Calculated properties

formula  space group  system  method  remark  result
Hg2CdF6  Cmce  (131) surface  r²SCAN  -  ionization potential 7.9 eV
triclinic (ClO2F)2·HF  P1  -  diffusion Monte Carlo on cohesion (with LDA's fixed nodes, against r²SCAN+rVV10)  -  correction by diffusion Monte Carlo to the cohesive energy -0.23 eV per atom
orthorhombic Na2Cs3SiP3(001)  Cmce  -  r²SCAN  -  surface energy 0.1 J/m²
LiFe2Ni3Sb3  Imm2  -  r²SCAN  -  shear modulus 52 GPa; Young's modulus 135 GPa
orthorhombic Re2Nb2Ba3K2O13  Cmcm  -  HSE06  -  computed band gap 0.0 eV
rhombohedral BiCsSe2  R-3m  -  r²SCAN+rVV10  -  volume 34 Å³ per atom
monoclinic CuSr4O5  P2/m  -  r²SCAN  -  largest atomic moment 0.53 μB; magnetisation 0.00 T; lead of parallel spins over the best other order -86 meV per magnetic atom
triclinic Ta6ScGe  P-1  -  r²SCAN  -  formation energy -0.2 eV per atom
orthorhombic VTa2N5  Pnma  -  r²SCAN  -  net magnetic moment 0.0 μB per atom
Nb5Fe2Al13  I4/m  double counting: fixed, bands: r2scan, kelvin: 600  r²SCAN+DMFT at 600 K with a fixed double counting, paramagnetic  -  paramagnet's gap by DMFT 0.0 eV; paramagnet's largest lasting local moment along one axis by DMFT 1.70 μB; largest instantaneous local moment along one axis by DMFT 2.25 μB
Cs2Ca9S9BrCl  P4/mmm  -  r²SCAN  -  formation energy -2.3 eV per atom
orthorhombic Nb2TaMnS6  Cmcm  -  r²SCAN+rVV10  -  density 5.64 g/cm³; energy above competing phases 38 meV/atom; cohesive energy 5.67 eV/atom; states at Fermi level 0.32 per eV per atom
orthorhombic AgPt3O  Pmmm  -  r²SCAN  -  formation energy -0.1 eV per atom
LTT NiPr2O4  -  -  r²SCAN+U  4f moments left out  largest atomic moment 1.61 μB; magnetisation 0.00 T; lead of parallel spins over the best other order -121 meV per magnetic atom
monoclinic FeNiCuKrS4  C2/m  -  r²SCAN+rVV10  -  formation energy -0.4 eV per atom
hexagonal RhScB  P-62m  -  r²SCAN  -  shear modulus 113 GPa; Young's modulus 283 GPa
tetragonal Al2MgSe4  P-42m  -  r²SCAN+rVV10  -  formation energy -0.9 eV per atom
trigonal Sn4Ba3Ge2(01-11)  P-3m1  -  r²SCAN  -  surface energy 0.6 J/m²
ZrV2O5  C2/c  -  r²SCAN+U  -  formation energy -3.0 eV per atom
rhombohedral Ga6Co7Cr3  R-3m  -  r²SCAN  -  bulk modulus 172 GPa
hexagonal SnCo3Sc3Ge2  P-62m  -  r²SCAN  -  bulk modulus 115 GPa
Li2Si2O5·10H2O  C2  -  r²SCAN  -  bulk modulus 28 GPa
monoclinic Pd5Cu4Rb6S12  C2/m  -  r²SCAN+rVV10  -  net magnetic moment 0.0 μB per atom
tetragonal Pd2Co6C  P4/mmm  -  r²SCAN  -  shear modulus 75 GPa; Young's modulus 200 GPa
tetragonal Mo4TaC  P4/nmm  -  r²SCAN  -  formation energy -0.2 eV per atom
Li2Cu2O3  P2/m  -  r²SCAN  -  formation energy -1.3 eV per atom
monoclinic Y4O5  C2/m  -  r²SCAN+rVV10  the magnetic order is undecided  largest atomic moment 0.31 μB; magnetisation 0.03 T; size of the spin polarisation at Fermi level 6 %
orthorhombic TaRuAgO5  Pbam  -  r²SCAN  -  density 7.50 g/cm³; energy above competing phases 133 meV/atom; cohesive energy 5.63 eV/atom
orthorhombic InCo6N3  Cmcm  -  r²SCAN  -  formation energy 0.1 eV per atom
TiTa2AgZnSn2Ge  P4  -  r²SCAN  -  largest atomic moment 0.91 μB; magnetisation 0.02 T; size of the spin polarisation at Fermi level 7 %; lead of parallel spins over the best other order -5 meV per magnetic atom
rhombohedral MnCdO3(01-12)  R-3c  -  r²SCAN+U  may be polar  surface energy 1.3 J/m²
orthorhombic Sn2RuSc  Pbam  -  r²SCAN  -  density 7.98 g/cm³; energy above competing phases 17 meV/atom; cohesive energy 4.69 eV/atom; states at Fermi level 0.52 per eV per atom